With DFT (PBEsol), we obtain for Sr2HfZrO6 (P4/mbm) a theoretical widest gap near the Fermi level of 3.787 eV and a theoretical gap between filled and empty levels of 3.787 eV.
With DFT (PBEsol), we obtain for monoclinic AlBN2 (Cm, monoclinic) a lattice constant a of 5.652 Å, a lattice constant b of 2.714 Å, a lattice constant c of 4.832 Å, a density of 3.035 g/cm³, a mean distance to the nearest neighbour of 1.587 Å and a β of the conventional cell of 103.7 °.
Calculations on a neutral missing cadmium atom (v(Cd)) in rhombohedral PbCdTe2 (R-3m, rhombohedral) (28-atom cell, from the pure elements) with r2SCAN meta-GGA yield a formation energy of 1.5 eV.
Calculations on a (110) film of AgPb (about 13 Å thick) with BLYP yield a density of states within about 0.2 eV of the Fermi level of 0.424 states/eV per atom.
Calculations on a (1 1 0) slab of cubic Fe3Si (triiron silicide) (Fm-3m, cubic) (5.9 Å film) with r2SCAN meta-GGA (remark: doubtful: it includes the strain energy of another functional's geometry) yield a surface energy of 2.2 J/m².
With r2SCAN meta-GGA, we obtain for the (100) surface of MnP-type CrP (Pnma) (10.6 Å film) (remark: doubtful) a work function of 5.0 eV.
With DFT (PBEsol), we obtain for orthorhombic WIrO4 (Cmmm, orthorhombic) a formation energy of -1.4 eV per atom.
With r2SCAN meta-GGA, we obtain for the (10-10) surface of SnGe (P-3m1) (7.4 Å film, hydrogen-capped) an ionization potential of 4.3 eV.
With DFT (PBEsol), we obtain for a (0001) slab of trigonal CoNi2 (P-3m1, trigonal) (6.0 Å film) a surface energy of 2.2 J/m².
Calculations on an atomically thin sheet of hexagonal BN (boron nitride) (P-6m2, hexagonal) (2 layers) with r2SCAN+rVV10 yield a hole mass (harmonic mean over directions) of 1.466 m_e.
With DFT (PBEsol), we obtain for IrPd (R-3m) a density of states within about 0.2 eV of the Fermi level of 1.324 states/eV per atom and a mean Fermi velocity of 4.450 10⁵ m/s.
Calculations on a (0 1 0) slab of orthorhombic Ti2N2O (Cmc21, orthorhombic) (6.1 Å film) with DFT (PBE) yield an ionization potential of 4.8 eV.